compound	space group	case	theory	remark	result	lab value
Sn2Si3C2Ge3	C2	Al substituting for Sn, 1 in 6	r2SCAN	-	energy of substitution -0.5 eV	-
Cs2PdSb2	C2/c	Ir substituting for Pd, 1 in 6	HSE06	-	calculated maximum gap around the Fermi energy 1.039 eV; calculated electronic gap between occupied and empty levels 1.039 eV; net spin magnetic moment per cell 1 μ_B; maximum local spin moment 0.695 μ_B	-
In5Ga3As8	Pm	P substituting for As (site 4 of 8), 1 in 16	HSE06	-	calculated maximum gap around the Fermi energy 0.614 eV; calculated electronic gap between occupied and empty levels 0.614 eV	-
Sc$_5$CuS$_8$	F$\bar{4}$3m	Cu$_\text{S}^{0}$ defect (next to 4 Sc), vs. pure elements, 28 atoms/cell	r2SCAN+D3(BJ)-ATM	-	formation energy E$_f$ 5.9 eV	-
theta-Al$_2$Cu	I4/mcm	Mn$_\text{Cu}$ defect, 25% Mn substitution	PBEsol+DMFT	-	largest local d moment surviving at long times in the paramagnet 1.690 μ_B; largest instantaneous d-electron local moment 2.433 μ_B	-
Ba4SiCl4	C2/m	La substituting for Ba (next to 4 Cl and 2 Si), 1 in 12	HSE06	-	calculated maximum gap around the Fermi energy 0.742 eV; calculated electronic gap between occupied and empty levels 0.000 eV	-
Cu$_2$MnZrS$_4$	Fmm2	V$_\text{Cu}^{0}$ defect, 32-atom simulation cell	HSE06	-	calculated electronic gap between occupied and empty levels 0.000 eV	-
KVSe$_2$	P6$_3$/mmc	(11$\bar{2}$0) slab, 3.5 Å slab	HSE12	doubtful: the cells may differ in a second way, such as a distortion that only some of them made, so their differences needn't come from the stated change	calculated energy band gap 2.0 eV	-
FeRu3P4	C2	-	PET-OMat-S (machine-learned potential)	-	Γ-point frequency of the computational cell's topmost phonon branch 425.0 cm-1	-
ScPdAuZn	F$\bar{4}$3m	Sc$_\text{Pd}^{0}$ defect, vs. pure elements, 32 atoms/cell	PBEsol	-	formation energy E$_f$ 1.4 eV	-
MnFe$_5$PtPd	Amm2	Au$_\text{Pd}$ defect, 1/4 substitution	PBEsol	doubtful: it relaxed to a cell whose proportions differ from the given one's by over 8%	energy of substitution 0.3 eV	-
LaRuSn$_3$	I4mm	(100) slab, 7.1 Å slab	HSE06	-	work function Φ 4.1 eV	-
InGaPAs	Pmm2	(010) slab, 18.3 Å slab	LDA	doubtful: it includes the strain energy of another functional's geometry	E$_{surf}$ 0.8 J/m²	-
alpha-Ti	P63/mmc	Cu substituting for Ti, 1 in 36	PBEsol	-	energy of substitution 0.1 eV	-
Zr3NiCu2Al3	P31m	neutral Cu interstitial, 27-atom cell	HISS	-	DOS within ~0.4 eV of E$_F$ 0.345 states/eV per atom	-
Cd$_4$S$_3$Te	Cm	-	TM	-	median of the optical transition energies 4.774 eV	-
Rh4CoAl5	P4/mmm	-	r2SCAN+rVV10	-	ΔH$_f$ -1.0 eV atom⁻¹	-
Co3PdNi2	P3m1	(11-20) surface, 5.1 Å film	SOGGA	doubtful: it includes the strain energy of another functional's geometry	E$_{surf}$ 2.5 J/m²	-
CrIrAl$_2$	Fm$\bar{3}$m	Cr$_\text{Ir}^{0}$ defect, 32-atom simulation cell	r2SCAN	-	average nearest-neighbor outward relaxation at the defect site -0.043 Å; largest displacement magnitude among host-lattice atoms 0.043 Å	-
Zr$_2$GaN	P6$_3$/mmc	Ga$_\text{i}^{0}$ defect, vs. pure elements, 32 atoms/cell	MACE-MPA-0 (machine-learned potential)	-	formation energy E$_f$ -0.3 eV	-
La$_2$PtPdP$_2$	P$\bar{6}$m2	As$_\text{P}$ defect (next to 3 Pd), 1/8 substitution	r2SCAN+SOC	-	DOS within ~0.4 eV of E$_F$ 0.331 states/eV per atom	-
OsTlOCl$_4$	-	2D sheet	PBEsol	-	DOS within ~0.4 eV of E$_F$ 0.487 states/eV per atom	-
Pt$_2$CuAl	I4/mmm	Pt$_\text{Cu}^{0}$ defect, 32-atom simulation cell	r2SCAN	-	DOS within ~0.4 eV of E$_F$ 0.261 states/eV per atom	-
Ni$_7$Sn	Fm$\bar{3}$m	N$_\text{i}^{0}$ defect, Sn-rich environment, 32 atoms per supercell	r2SCAN	-	formation energy E$_f$ 0.3 eV	-
Sc$_6$SiS$_5$	C2/m	Ge$_\text{Si}$ defect, 1/4 substitution	LDA	doubtful: it includes the strain energy of another functional's geometry	energy of substitution -0.2 eV	-
Nb$_4$B$_2$SnGe	P$\bar{6}$m2	-	r2SCAN+SOC	doubtful: it includes the strain energy of another functional's geometry	ΔH$_f$ -0.5 eV atom⁻¹	-
MgCdSTe	R3m	(11$\bar{2}$0) slab, 6.5 Å slab	HSE06	-	valence band maximum below the vacuum level 6.0 eV	-
LaPtAl	Pnma	Ir$_\text{Pt}$ defect, 1/8 substitution	optB88-vdW	doubtful: it includes the strain energy of another functional's geometry	energy of substitution 0.7 eV	-
ScZr$_5$N$_6$	C2/m	Hf$_\text{Zr}$ defect (site 3 of 3), 1/15 substitution	r2SCAN	-	a-axis length 5.595 Å; b 9.700 Å; cell length c 5.587 Å; ⟨d$_{NN}$⟩ (dopant site, 6-fold coordination) 2.250 Å; relative change in volume per atom -0.202 %	-
Ta$_2$NiSi$_2$	C2/m	(001) slab, 8.0 Å slab	r2SCAN	-	DOS within ~0.2 eV of E$_F$ 0.479 states/eV per atom	-
InSn	Pmmn	-	rev-vdW-DF2	-	calculated energy band gap 0.0 eV	InSn (phase not stated): band gap 0 eV (a metal, no gap)
CsNa$_5$As$_2$	P3m1	-	TASK	-	median of the optical transition energies 4.770 eV	-